crystal  space group  theory  result
La5In2Ge  Pbam, orthorhombic  r2SCAN  elastic tensor component C44 27.9 GPa; elastic tensor component C55 27.6 GPa; elastic tensor component C66 14.9 GPa
CaPt4Sn12  Im-3, cubic  r2SCAN  elastic tensor component C11 131 GPa; elastic tensor component C12 61.3 GPa; elastic tensor component C44 6.9 GPa
Pd7Al3  C2/m  r2SCAN  elastic tensor component C44 71.4 GPa; elastic tensor component C55 51.3 GPa; elastic tensor component C66 76.3 GPa; elastic tensor component C15 12.9 GPa; elastic tensor component C25 -0.5 GPa; elastic tensor component C35 -13.2 GPa
Mg2MnVO6  P1, triclinic  r2SCAN+U  elastic tensor component C11 314 GPa; elastic tensor component C12 119 GPa; elastic tensor component C13 91.7 GPa; elastic tensor component C22 269 GPa; elastic tensor component C23 77.6 GPa; elastic tensor component C33 250 GPa
ferroelectric SrBi2Ta2O9  -  r2SCAN  elastic tensor component C11 125 GPa; elastic tensor component C12 47.1 GPa; elastic tensor component C13 26.0 GPa; elastic tensor component C22 232 GPa; elastic tensor component C23 54.6 GPa; elastic tensor component C33 207 GPa
Y6AsTe3S2  C2/m, monoclinic  r2SCAN+rVV10  elastic tensor component C46 24.7 GPa
MgRhSn2  Cmcm, orthorhombic  r2SCAN  elastic tensor component C44 36.9 GPa; elastic tensor component C55 72.9 GPa; elastic tensor component C66 30.4 GPa
NdPtSi  I41md  r2SCAN  elastic tensor component C11 172 GPa; elastic tensor component C12 82.2 GPa; elastic tensor component C13 101 GPa; elastic tensor component C33 211 GPa; elastic tensor component C44 38.4 GPa; elastic tensor component C66 47.1 GPa